Calculated properties

Formula; Case; Functional; Remark; Result
wurtzite Al0.75Sc0.25N with oxygen substituted on 6.25% of anion sites and a compensating cation-vacancy concentration of 2.08% of cation sites; (0001) film at +1% biaxial strain, one quasi-random Al35Sc12N45O3 cell; r²SCAN+rVV10; not checked against measurements; "lattice constant a 3.254 Å; lattice parameter c 4.951 Å"
(101) surface of α-cristobalite SiO2 with a single-silanol density of 4.9 nm⁻²; "Hf atom (in C10H18HfNO; bonded to O, N and 5 C, and to O of the surface) of the adsorbed product of the step O-Hf(C5H5)(NMe2)2* + iPrOH → O-Hf(C5H5)(NMe2)(OiPr)* + HNMe2 (earlier: HfCp(NMe2)3 binds at O-H and loses NMe2 as HNMe2), coverage 0.61 per nm²"; PBEsol ΔSCF on r²SCAN+rVV10 geometries; "its lab check passed, but had no case like this; its calibration, in a metal, may not carry over; the product may have lower forms; less sure for a transition metal in a compound"; binding energy E_b of the hafnium 4f7/2 level with respect to the vacuum level of the surface without adsorbates (calibrated to one measured line) 21.17 eV
formation of the Al(CF3)⁺/CF3⁻ ion pair in electron collisions with free Al(CF3)2 molecules; -; PBE0-D3(BJ)//ωB97X-D3(BJ); not checked against measurements; E_th (thermochemical, 0 K) 8.62 eV
gas-phase dissociation n-C4H10⁺ → CH3CHCH2CH3⁺ + H; parent molecule: butane; ωB97M-V//ωB97X-D3(BJ); not checked against measurements; energy of dissociation at 0 K 1.10 eV
F-terminated α-Al2O3(0001) (15.3 F/nm²); reaction AlI2* + F* → Al vacancy + AlFI2(g) at a top Al atom (originally bonded to 3 O and 3 F), 1.37 nm² cell; rev-vdW-DF2//r²SCAN+rVV10; not checked against measurements; energy required for desorption of the etch product 1.24 eV
gas-phase dissociative ionization e⁻ + SnMe(OMe) → Sn(OMe)⁺ + CH3 + 2 e⁻; -; B2GP-PLYP-D3(BJ)//ωB97X-D3(BJ); not checked against measurements; E_th (thermochemical, 0 K) 8.77 eV
bixbyite indium oxide; interstitial Ge atom, in the lowest form on its migration path; r2SCAN; "a rival form or path lies close; not checked against measurements"; "lowest principal elastic dipole moment at charge +2 and E_F = E_v (positive sign: defect expands the lattice) 14.2 eV; intermediate principal component of the defect elastic dipole in charge state +2, Fermi energy at the valence-band maximum, positive for a defect that expands the host 14.2 eV; maximum eigenvalue of the elastic dipole tensor P_ij for q = +2 and E_F = E_VBM (positive = expansive) 25.0 eV"
the reaction SiCl2N(CH3)2* → N(CH3)2* + SiCl2* on Si-terminated Mo3Si(110); -; RPBE//rev-vdW-DF2; not checked against measurements; ΔE_rxn (species adsorbed separately) 0.29 eV